DFT results

formula & symmetry & case & expt. & method & remark & ionization potential [eV] \\
\hline
rutile-type SiO$_{2}$ & - & (001) surface plane, 8.1 Å film & SiO2 (amorphous): ionisation energy 9.4 eV & PBE+D3(BJ) & - & 6.8 \\
ordered MoTe$_{0.5}$S$_{0.5}$Se & - & atomically thin sheet & - & r2SCAN & - & 5.4 \\
Sn$_{2}$PbSeTe$_{2}$ & P3m1 & (11$\bar{2}$0) surface plane, 8.8 Å film & - & HSE06@PBE & - & 4.7 \\
Ge$_{2}$PBr & - & atomically thin sheet, under +2% of biaxial strain in its plane & - & PBE & - & 5.5 \\
SnPtS$_{4}$ & C2/m & atomically thin sheet, 3 layers & - & HSE06 & - & 6.6 \\
ordered In$_{0.5}$Ga$_{0.25}$Al$_{0.25}$As & Cm & (010) surface plane, 4.2 Å film & - & PBE & - & 5.1 \\
MoS$_{2}$ & - & neutral sulfur vacancy in a sheet, under +1.2% of biaxial strain in its plane, 36-atom cell & - & PBEsol & - & 5.8 \\
ordered Hg$_{0.5}$Zn$_{0.5}$Se & P6$_{3}$mc & (10$\bar{1}$0) surface plane, 10.8 Å film & - & r2SCAN+D3(BJ) & - & 5.5 \\
ordered In$_{0.5}$Ga$_{0.5}$S$_{0.25}$Se$_{0.75}$ & Cm & atomically thin sheet, 2 layers & - & LDA & doubtful & 5.7 \\
YInSSe2 & - & sheet & - & HSEsol & doubtful & 7.6 \\
ordered Mg$_{0.25}$Cd$_{0.25}$Zn$_{0.5}$Te & Cm & (010) surface plane, 8.8 Å film & - & PBEsol & - & 5.4 \\
zinc-blende AlSb & - & (110) surface plane, 10.9 Å film & ionisation energy 5.15 eV (single crystal, (110) face, photoelectric threshold) & WC & - & 4.9 \\
wurtzite GaAs & P63mc & (11-20) surface, 6.0 Å film & GaAs (F-43m): ionisation energy 5.56 eV & PBE+D4 & - & 5.2 \\
GeCrTe$_{3}$ & - & atomically thin sheet & - & PBE & - & 4.9 \\
orthorhombic LaGaO$_{3}$ & Pnma & (001) surface plane, 5.5 Å film & - & PBE+D3 & - & 5.4 \\
AgGaSSe & Cc & (010) surface plane, 8.2 Å film & - & PBEsol & - & 5.7 \\